DFT results

[r2SCAN+U] Fe1 Na1 O2 (space group Cc): crystal density = 3.44 g/cm3, ΔE vs. competing phases = 20 meV/atom [experimental value: Fe1 Na1 O2 (phase not stated): density 4.05 g/cm³]
[DFT (PBE)] Te1 Ti1 V1 (space group F-43m): crystal density = 6.15 g/cm3, ΔE vs. competing phases = 665 meV/atom, cohesive energy of the solid = 4.17 eV atom⁻¹, N(EF) = 1.33 per eV per atom
[DFT (r2SCAN)] O4 Rb3 Rh1 (space group I4/mmm): crystal density = 4.49 g/cm3, ΔE vs. competing phases = 37 meV/atom, cohesive energy of the solid = 3.57 eV atom⁻¹
[DFT (r2SCAN)] Ni1 Pd1 Si1 (space group Pnma), spin-restricted: crystal density = 8.59 g/cm3, cohesive energy of the solid = 5.10 eV atom⁻¹, N(EF) = 0.19 per eV per atom